Simulation summary

AlGa<sub>2</sub>P<sub>2</sub>As (Imm2), biaxial ε<sub>∥</sub> = +2%, (010) plane by LDA => computed minimum direct energy gap 1.228 eV
Ge3C (R-3m), +1.6% biaxial strain in the (0001) plane by r2SCAN (remark: without LO-TO splitting) => highest-frequency Γ mode without LO–TO splitting 644 cm-1
Sc2GaP (R-3m) by PET-MAD-S 1.6 (machine-learned potential) => E<sub>form</sub> -1.03 eV atom⁻¹
MoW<sub>2</sub>S<sub>6</sub> (Cm), biaxial ε<sub>∥</sub> = -1.2%, (001) plane by PET-OMat-S+D3(BJ) (machine-learned potential) => lowest q = 0 optical phonon frequency ν<sub>opt</sub> (minus sign if imaginary) 109.5 cm-1